| formula | case | functional | lowest optical phonon at the zone centre (negative if imaginary) [cm⁻¹] |
|---|---|---|---|
| Hg2Nb2O7 pyrochlore | +1% biaxial (001) strain at constant perpendicular cell length | PBEsol | -120.5 |